Relaxed structures from a DFT study of the reaction Si-N + CH3OH → Si-OCH3 + H-N of one molecule with one Si-N bond in amorphous Si2N2O

They can include metastable forms, forms that only their symmetry keeps from distorting, and reference structures, such as a clean host or a free molecule. Many lattices were held, and may come from another functional. Learned potentials proposed many of the starting structures, and made any amorphous part.

A cell of the film with the gas or its products, at a minimum along the reaction's path (1 C, 4 H, 44 N, 23 O and 44 Si atoms), relaxed in r2SCAN+rVV10:
116
Lattice="10.8818 0.0427 0.0285 0.0427 10.5321 -0.1121 0.0285 -0.1121 10.9284" pbc="T T T"
Si 9.617 8.678 -0.023
Si 2.877 0.169 0.077
Si 0.752 2.457 0.267
N 9.258 5.31 0.289
Si 7.057 0.105 0.577
Si 8.902 3.605 0.561
Si 2.322 5.026 0.633
Si 5.207 6.087 0.741
H 9.354 1.076 0.947
O 10.509 9.971 0.933
N 6.855 6.476 1.301
N 4.682 7.658 1.32
N 3.925 5.055 1.365
H 0.439 9.653 1.389
O 7.133 1.432 1.514
O 6.667 9.463 1.454
N 3.48 0.007 1.635
Si 8.553 6.31 1.561
N 9.363 7.886 1.566
N 1.824 8.016 1.558
C 9.795 0.471 1.707
O 1.3 5.43 1.843
Si 3.425 8.748 1.753
N 0.882 2.585 1.896
Si 6.251 7.969 1.921
H 10.581 1.028 2.166
N 8.968 3.042 2.28
H 9.061 0.081 2.416
Si 1.436 6.793 2.71
Si 7.68 2.049 2.914
Si 10.598 2.941 3.031
Si 3.795 5.259 3.111
O 8.765 5.743 3.123
Si 10.043 8.382 3.158
O 0.248 9.566 3.267
Si 3.428 0.257 3.36
N 3.692 9.117 3.449
N 2.841 6.604 3.645
N 6.606 8 3.575
N 5.357 5.432 3.745
N 0.05 7.006 3.706
N 7.264 0.535 3.926
O 1.993 0.752 3.876
N 2.945 4.008 3.854
O 10.446 1.656 4.133
N 6.72 2.914 4.051
N 10.896 4.272 4.112
O 8.941 8.891 4.219
Si 7.407 9.393 4.205
Si 0.519 0.322 4.348
N 4.394 1.348 4.318
Si 9.964 5.699 4.263
Si 3.436 7.893 4.571
Si 6.073 1.465 4.742
Si 6.056 6.749 4.662
Si 6.063 4.294 4.818
Si 3.559 2.795 4.887
Si 1.524 4.254 4.898
N 4.799 7.441 5.534
N 6.922 5.568 5.616
N 2.059 2.848 5.724
O 6.758 9.345 5.669
N 4.881 3.49 5.865
N 0.537 10.362 5.875
O 1.305 5.489 5.999
N 9.556 5.856 6.019
N 2.668 8.447 5.977
O 9.241 1.282 6.482
O 8.018 3.517 6.519
N 6.361 1.334 6.604
Si 8.143 5.153 6.738
Si 1.315 9.063 6.71
Si 0.106 6.169 6.916
Si 4.112 8.194 6.875
O 0.34 7.785 7.036
Si 6.369 10.102 7.009
Si 7.988 2.049 7.12
Si 10.656 0.888 7.184
Si 5.081 2.569 7.293
Si 2.126 2.728 7.383
N 4.748 9.736 7.389
N 3.574 1.769 7.581
O 0.685 2.067 7.772
O 6.608 7.199 7.926
O 2.285 4.189 8.083
N 7.625 9.643 8.054
N 2.002 9.875 8.117
O 3.993 7.281 8.233
Si 3.495 0.18 8.271
N 8.062 5.124 8.52
N 10.269 0.008 8.601
N 10.823 5.556 8.6
N 5.863 3.17 8.679
N 8.085 1.675 8.762
Si 5.377 7.079 9.038
Si 7.455 8.215 8.977
Si 8.653 0.089 9.062
Si 1.422 4.901 9.282
Si 0.796 10.058 9.377
Si 6.7 4.527 9.451
Si 9.314 5.827 9.529
N 8.814 7.479 9.732
O 3.874 0.524 9.811
Si 6.784 2.149 9.754
O 6.051 8.322 9.905
N 5.492 5.659 9.966
N 0.381 8.493 10.067
O 6.22 0.747 10.334
N 2.149 6.142 10.29
N 1.617 3.73 10.549
N 8.489 9.918 10.515
N 1.365 0.745 10.596
O 2.938 8.91 10.553
O 10.064 2.604 10.685
N 7.328 3.457 10.723
Si 1.749 7.744 10.748

A cell of the film with the gas or its products, at a minimum along the reaction's path (1 C, 4 H, 44 N, 23 O and 44 Si atoms), relaxed in r2SCAN+rVV10:
116
Lattice="10.8818 0.0427 0.0285 0.0427 10.5321 -0.1121 0.0285 -0.1121 10.9284" pbc="T T T"
Si 2.905 0.178 0.086
Si 9.391 8.637 0.143
Si 0.741 2.512 0.266
N 9.201 5.211 0.258
H 0.52 9.422 0.409
Si 8.874 3.521 0.54
Si 7.077 0.084 0.591
Si 2.26 5.058 0.644
H 9.956 0.853 0.721
Si 5.158 6.065 0.744
N 6.787 6.37 1.323
N 4.683 7.664 1.32
N 3.857 5.076 1.369
O 6.712 9.407 1.439
O 7.251 1.389 1.511
N 9.266 7.609 1.533
N 3.533 10.517 1.535
Si 8.479 6.125 1.586
N 1.874 8.005 1.592
O 9.79 9.665 1.615
C 10.254 0.425 1.666
H 0.446 0.39 1.777
O 1.249 5.461 1.846
Si 3.452 8.737 1.837
N 0.868 2.645 1.884
Si 6.274 7.913 1.917
N 8.971 3.041 2.273
H 9.778 0.956 2.459
Si 1.378 6.813 2.742
Si 7.699 2.043 2.925
Si 10.597 2.961 3.037
Si 10.028 8.524 2.967
Si 3.748 5.277 3.126
O 8.672 5.621 3.165
Si 3.428 0.276 3.375
N 3.691 9.139 3.505
O 0.397 9.495 3.456
N 6.587 7.987 3.575
N 2.792 6.618 3.678
N 10.834 7.09 3.656
N 5.311 5.44 3.754
N 7.238 0.551 3.915
O 2.015 0.837 3.876
N 2.905 4.021 3.862
N 6.718 2.932 4.039
O 10.478 1.677 4.15
N 10.871 4.303 4.124
O 8.937 8.967 4.097
Si 9.919 5.739 4.237
Si 7.405 9.4 4.163
N 4.39 1.373 4.315
Si 0.559 0.336 4.369
Si 3.397 7.899 4.608
Si 6.065 1.488 4.733
Si 6.027 6.754 4.668
Si 6.041 4.302 4.809
Si 3.526 2.805 4.885
Si 1.49 4.284 4.914
N 6.886 5.571 5.621
N 4.772 7.444 5.551
O 6.767 9.345 5.644
N 2.034 2.879 5.745
N 4.862 3.49 5.86
N 0.577 10.433 5.919
O 1.274 5.527 6.014
N 9.519 5.89 6.02
N 2.641 8.45 6.021
O 9.233 1.315 6.487
O 7.991 3.525 6.528
N 6.347 1.333 6.593
Si 8.112 5.165 6.736
Si 1.29 9.094 6.732
Si 0.062 6.2 6.915
Si 4.098 8.194 6.896
Si 6.369 10.095 6.982
Si 7.961 2.056 7.122
O 0.315 7.819 7.106
Si 10.648 0.942 7.186
Si 5.062 2.565 7.281
Si 2.116 2.755 7.398
N 4.745 9.74 7.39
N 3.551 1.772 7.582
O 0.672 2.107 7.817
O 6.594 7.174 7.905
N 7.628 9.62 8.031
O 2.285 4.222 8.09
N 1.987 9.887 8.152
Si 3.498 0.187 8.275
O 3.988 7.291 8.261
N 8.027 5.113 8.528
N 10.26 0.027 8.595
N 10.787 5.568 8.596
N 5.832 3.144 8.68
N 8.043 1.647 8.759
Si 7.464 8.181 8.932
Si 5.38 7.056 9.041
Si 8.637 0.073 9.053
Si 1.386 4.929 9.263
Si 0.799 10.218 9.369
Si 6.673 4.494 9.463
Si 9.28 5.799 9.545
N 8.843 7.488 9.707
O 3.89 0.53 9.812
Si 6.739 2.109 9.756
O 6.087 8.287 9.899
N 5.458 5.633 9.965
N 2.073 6.191 10.278
O 6.198 0.717 10.378
N 1.581 3.778 10.534
N 0.323 8.793 10.467
O 2.885 8.944 10.499
N 8.495 9.944 10.51
N 1.409 0.818 10.598
O 10.058 2.561 10.653
N 7.283 3.404 10.729
Si 1.788 7.762 10.824

A cell of the film after the reaction (1 C, 4 H, 44 N, 23 O and 44 Si atoms), relaxed in r2SCAN+rVV10:
116
Lattice="10.8818 0.0427 0.0285 0.0427 10.5321 -0.1121 0.0285 -0.1121 10.9284" pbc="T T T"
Si 2.839 0.177 0.131
Si 9.45 8.654 0.116
Si 0.698 2.51 0.298
N 9.171 5.241 0.277
Si 7.042 0.103 0.606
Si 8.842 3.546 0.56
Si 2.243 5.037 0.662
Si 5.124 6.084 0.764
H 9.764 0.892 0.857
N 6.752 6.397 1.335
N 4.647 7.681 1.349
N 3.84 5.076 1.393
O 10.302 9.569 1.4
O 7.15 1.428 1.518
N 9.193 7.69 1.526
O 6.67 9.436 1.462
Si 8.442 6.178 1.586
N 1.835 8.015 1.593
N 3.462 0.003 1.674
C 10.116 0.406 1.749
N 0.862 2.712 1.908
O 1.234 5.462 1.859
Si 6.24 7.938 1.936
Si 3.409 8.756 1.853
H 0.191 0.767 2.004
N 8.946 3.023 2.276
H 9.385 0.527 2.546
Si 1.368 6.817 2.741
Si 7.65 2.058 2.929
Si 10.091 8.55 2.895
Si 10.564 2.967 3.052
Si 3.724 5.295 3.145
O 8.649 5.649 3.156
Si 3.395 0.298 3.396
N 3.657 9.16 3.523
O 0.421 9.498 3.518
N 10.81 7.102 3.631
N 6.575 8.011 3.595
N 2.771 6.64 3.69
N 5.285 5.471 3.775
N 7.178 0.585 3.924
O 1.99 0.878 3.901
N 2.878 4.045 3.888
O 8.931 9.117 3.896
N 6.687 2.965 4.047
O 10.443 1.681 4.146
N 10.832 4.316 4.142
Si 7.392 9.439 4.146
Si 9.893 5.76 4.232
N 4.357 1.396 4.34
Si 0.537 0.359 4.394
Si 3.372 7.922 4.624
Si 6.005 6.784 4.688
Si 6.028 1.528 4.752
Si 6.013 4.329 4.823
Si 3.493 2.824 4.906
Si 1.456 4.3 4.928
N 6.862 5.596 5.636
N 4.755 7.483 5.569
O 6.848 9.358 5.672
N 2.002 2.9 5.768
N 4.84 3.508 5.875
O 1.247 5.553 6.021
N 9.493 5.922 6.027
N 2.619 8.472 6.039
N 0.559 10.471 5.95
O 9.227 1.346 6.514
O 7.973 3.546 6.536
N 6.333 1.353 6.608
Si 8.088 5.185 6.746
Si 1.278 9.132 6.747
Si 4.077 8.226 6.915
Si 10.92 6.262 6.952
Si 6.368 10.111 6.993
Si 7.947 2.078 7.14
O 0.299 7.846 7.134
Si 10.635 0.971 7.229
Si 5.044 2.583 7.294
Si 2.098 2.78 7.421
N 4.736 9.769 7.408
N 3.535 1.796 7.599
O 0.661 2.132 7.862
O 6.547 7.196 7.923
O 2.264 4.253 8.099
N 7.598 9.647 8.085
N 1.973 9.921 8.169
Si 3.479 0.216 8.306
O 3.947 7.321 8.278
N 7.995 5.127 8.537
N 10.239 0.049 8.628
N 10.765 5.604 8.617
N 5.808 3.162 8.694
N 8.029 1.673 8.778
Si 7.417 8.196 8.956
Si 8.618 0.1 9.097
Si 5.335 7.076 9.063
H 0.093 8.013 9.214
Si 1.369 4.939 9.287
Si 0.775 10.188 9.403
Si 6.639 4.513 9.477
Si 9.238 5.812 9.556
N 8.788 7.495 9.715
Si 6.716 2.127 9.769
O 3.805 0.583 9.856
O 6.042 8.304 9.924
N 5.423 5.651 9.982
N 0.299 8.528 10.088
N 2.073 6.178 10.309
O 6.18 0.715 10.361
N 1.56 3.759 10.538
O 2.859 8.955 10.526
N 8.502 9.968 10.569
N 1.301 0.749 10.7
O 10.021 2.572 10.68
N 7.255 3.426 10.742
Si 1.759 7.766 10.831
